Calculated properties

| crystal | space group | method | maximum local spin magnetic moment μ_spin within a sphere [μB] |
|---|---|---|---|
| MnPtZn4 | P21/m | DFT-r2SCAN | 3.86 |